First-principles data

Calculations on TiPd₆Al₂ (C2/m) with r2SCAN meta-GGA yield a ρ × λ (worst axis) of 18.5 ×10⁻¹⁶ Ω m². Calculations on Bi₄O₇ (P1̄) with r2SCAN meta-GGA yield an elastic modulus c24 of 0.2 GPa, an elastic modulus c25 of -2.5 GPa, an elastic modulus c26 of -3.3 GPa, an elastic modulus c34 of 19.7 GPa, an elastic modulus c35 of 0.4 GPa and an elastic modulus c36 of -9.2 GPa. Calculations on (O2)Mn2F9 (C2/c) with r2SCAN+U+rVV10 yield a first-order pressure coefficient of the electronic gap of 57.3 meV/GPa, a calculated volume deformation potential of the band gap aV of -1.74 eV, a calculated direct-gap volume deformation potential aV of -1.74 eV, a d ln μ/d ln V of the magnetic moment μ of 0.06 and a bulk modulus of 30.4 GPa. With r2SCAN meta-GGA, we obtain for Pd3Ge2 (Cmcm) a calculated band gap of 0.00 eV. Calculations on LiVO(PO4) (Pnma) with r2SCAN+U yield an elastic modulus c44 of 74.2 GPa, an elastic modulus c55 of 76.6 GPa and an elastic modulus c66 of 50.4 GPa. Calculations on Ca₂Ag₃Au₂ (C2/m) with r2SCAN meta-GGA yield an ε2 at 3 eV excluding the intraband (Drude) term of 4.6 and an ε2 at 5 eV excluding the intraband (Drude) term of 4.6. Calculations on IrTe2 (P-3m1) with r2SCAN+rVV10 yield a DOS at EF of 0.57 per eV per atom. Calculations on Ti₅Ru₄Rh (P4/mmm) with r2SCAN meta-GGA yield a shear modulus of elasticity of 106 GPa, a modulus of elasticity in tension of 274 GPa, a Poisson ratio of 0.30, a density of 8.57 g/cm3, a bulk modulus of 226 GPa and a universal anisotropy of 0.24. With r2SCAN+U+rVV10, we obtain for K₂Ni(CO₃)₂·4H₂O (P2₁/c) a Ni local moment of 1.73 μB. With r2SCAN+SOC, we obtain for ScMnRhSi₂ (I4̄m2) a MAE/V of 0.098 MJ/m³ and a MAE of 0.047 meV per magnetic atom. With r2SCAN shifted to the HSE06 gap, we obtain for RhVO4 (I41md) a calculated onset–gap separation (E_onset − E_gap) of 0.39 eV, an E_onset (direct absorption, α = 10/μm) of 1.96 eV, a direct optical absorption coefficient α at λ = 589 nm of 38 per μm and an ideal solar conversion efficiency of a 0.5 micron thick PV cell without phonon-assisted absorption of 22.4 %. Calculations on BaMg₂PtIn (I4mm) with r2SCAN meta-GGA yield a Fermi-level DOS projected onto Ba 5d orbitals (per eV per Ba atom) of 0.86, a Fermi-level DOS projected onto Pt 5d orbitals (per eV per Pt atom) of 0.20, a Fermi-level DOS projected onto In 5s orbitals (per eV per In atom) of 0.055 and a Fermi-level DOS projected onto In 5p orbitals (per eV per In atom) of 1.26.